First-principles data

crystal, space group, case, functional, result, experiment
Hf5Si3, "P6_3/mcm, hexagonal", -, DFT-r2SCAN, mass per unit volume 11.06 g/cm^3; energy relative to the most stable decomposition products 38 meV atom⁻¹; cohesive energy (E_coh) 6.51 eV atom⁻¹; electronic density of states at the Fermi level N(EF) 0.36 per eV per atom, "density 10.8 g/cm³ (D8_8 hexagonal, calculated from lattice constants)"
rock-salt MgSe, -, -, DFT-r2SCAN, mass per unit volume 4.18 g/cm^3; energy relative to the most stable decomposition products 11 meV atom⁻¹; cohesive energy (E_coh) 3.58 eV atom⁻¹, density 4.21 g/cm³ (rock salt); MgSe (phase not stated): cohesive energy 662 kJ/mol (heats of formation)
CuInTe2, "I-42d, tetragonal", -, DFT-r2SCAN, mass per unit volume 5.94 g/cm^3; energy relative to the most stable decomposition products -31 meV atom⁻¹; cohesive energy (E_coh) 3.07 eV atom⁻¹, "density 6 g/cm³ (chalcopyrite), cohesive energy 2.78 eV per atom (mass spectrometry)"
double perovskite Sr2YTaO6, -, -, DFT-r2SCAN, mass per unit volume 6.38 g/cm^3; energy relative to the most stable decomposition products -45 meV atom⁻¹; cohesive energy (E_coh) 6.74 eV atom⁻¹, -
ScCu2, "I4/mmm, tetragonal", -, DFT-r2SCAN, mass per unit volume 6.42 g/cm^3; energy relative to the most stable decomposition products -6 meV atom⁻¹; cohesive energy (E_coh) 4.18 eV atom⁻¹; electronic density of states at the Fermi level N(EF) 0.36 per eV per atom, -
In3AlN4, Cm, -, DFT-r2SCAN, mass per unit volume 6.26 g/cm^3; energy relative to the most stable decomposition products 69 meV atom⁻¹; cohesive energy (E_coh) 4.16 eV atom⁻¹, -
Fe3Pd4, "C2/m, monoclinic", -, DFT-r2SCAN, mass per unit volume 10.09 g/cm^3; energy relative to the most stable decomposition products 35 meV atom⁻¹; cohesive energy (E_coh) 4.45 eV atom⁻¹; electronic density of states at the Fermi level N(EF) 0.53 per eV per atom, -
La3GaO6, Cmc21, -, DFT-r2SCAN, mass per unit volume 6.12 g/cm^3; energy relative to the most stable decomposition products -6 meV atom⁻¹; cohesive energy (E_coh) 6.51 eV atom⁻¹, -
LaTiN2, Pmmn, -, DFT-r2SCAN, mass per unit volume 6.37 g/cm^3; energy relative to the most stable decomposition products 22 meV atom⁻¹; cohesive energy (E_coh) 6.26 eV atom⁻¹; electronic density of states at the Fermi level N(EF) 0.39 per eV per atom, -
Ba3P2, "Pnma, orthorhombic", no spin, r2SCAN+rVV10, mass per unit volume 4.52 g/cm^3; cohesive energy (E_coh) 4.00 eV atom⁻¹, -
Sc2Ge, Pnma, -, DFT-r2SCAN, mass per unit volume 4.47 g/cm^3; energy relative to the most stable decomposition products 81 meV atom⁻¹; cohesive energy (E_coh) 4.71 eV atom⁻¹; electronic density of states at the Fermi level N(EF) 0.44 per eV per atom, -
beta-ThSi2, -, -, DFT-r2SCAN, mass per unit volume 7.81 g/cm^3; energy relative to the most stable decomposition products -30 meV atom⁻¹; cohesive energy (E_coh) 5.72 eV atom⁻¹; electronic density of states at the Fermi level N(EF) 0.43 per eV per atom, "density 7.78 g/cm³ (β, hexagonal, theoretical (X-ray) density)"
chalcopyrite CdSiAs2, "I-42d, tetragonal", -, DFT-r2SCAN, mass per unit volume 5.03 g/cm^3; energy relative to the most stable decomposition products -48 meV atom⁻¹; cohesive energy (E_coh) 3.07 eV atom⁻¹, "density 5.12 g/cm³ (chalcopyrite, 298 K, X-ray)"
Ca2Nb2O7, Fd-3m, -, DFT-r2SCAN, mass per unit volume 4.42 g/cm^3; energy relative to the most stable decomposition products 40 meV atom⁻¹; cohesive energy (E_coh) 6.52 eV atom⁻¹, Ca2Nb2O7 (P21): density 4.39 g/cm³
EuRuSi2, "P2_1/m, monoclinic", -, DFT-r2SCAN, mass per unit volume 6.95 g/cm^3; energy relative to the most stable decomposition products -23 meV atom⁻¹; cohesive energy (E_coh) 5.22 eV atom⁻¹; electronic density of states at the Fermi level N(EF) 0.61 per eV per atom, -
CdGa2O4, "Pnma, orthorhombic", -, DFT-r2SCAN, mass per unit volume 7.33 g/cm^3; energy relative to the most stable decomposition products 38 meV atom⁻¹; cohesive energy (E_coh) 4.41 eV atom⁻¹, "CdGa2O4 (spinel, Fd-3m): density 6.62 g/cm³ (X-ray density)"
Y2Zn2Te, "R-3m, rhombohedral", -, DFT-r2SCAN, mass per unit volume 5.98 g/cm^3; energy relative to the most stable decomposition products 5 meV atom⁻¹; cohesive energy (E_coh) 3.59 eV atom⁻¹; electronic density of states at the Fermi level N(EF) 0.77 per eV per atom, -
YMoN3, C2/c, -, DFT-r2SCAN, mass per unit volume 5.06 g/cm^3; energy relative to the most stable decomposition products -63 meV atom⁻¹; cohesive energy (E_coh) 5.94 eV atom⁻¹, -
Ti6ZnIn, "Pm-3, cubic", -, DFT-r2SCAN, mass per unit volume 5.69 g/cm^3; energy relative to the most stable decomposition products 28 meV atom⁻¹; cohesive energy (E_coh) 4.14 eV atom⁻¹; electronic density of states at the Fermi level N(EF) 0.55 per eV per atom, -
pyrochlore Y2Ti2O7, "Fd-3m, cubic", -, DFT-r2SCAN, mass per unit volume 4.98 g/cm^3; energy relative to the most stable decomposition products 9 meV atom⁻¹; cohesive energy (E_coh) 7.05 eV atom⁻¹, "density 5030 kg/m³, or 5.03 g/cm³"
LaSnBi, "Cmcm, orthorhombic", -, DFT-PBEsol, mass per unit volume 8.60 g/cm^3; energy relative to the most stable decomposition products 2 meV atom⁻¹; electronic density of states at the Fermi level N(EF) 0.41 per eV per atom, -
PbGa2O4, "Ama2, orthorhombic", -, DFT-r2SCAN, mass per unit volume 6.43 g/cm^3; energy relative to the most stable decomposition products 1 meV atom⁻¹; cohesive energy (E_coh) 4.68 eV atom⁻¹, -
V3C, "Cmcm, orthorhombic", -, DFT-r2SCAN, mass per unit volume 6.38 g/cm^3; energy relative to the most stable decomposition products 29 meV atom⁻¹; cohesive energy (E_coh) 5.81 eV atom⁻¹; electronic density of states at the Fermi level N(EF) 0.46 per eV per atom, -
YRh3Si2, "Imma, orthorhombic", -, DFT-r2SCAN, mass per unit volume 7.99 g/cm^3; energy relative to the most stable decomposition products -37 meV atom⁻¹; cohesive energy (E_coh) 6.09 eV atom⁻¹; electronic density of states at the Fermi level N(EF) 0.16 per eV per atom, -